compound; system; functional; shortest interfacial O-Ir bond, adsorbate O to substrate Ir [Å]
OH adsorbed on bare Ir(111); coverage 0.98 per nm², intact; vdW-DF2; 2.21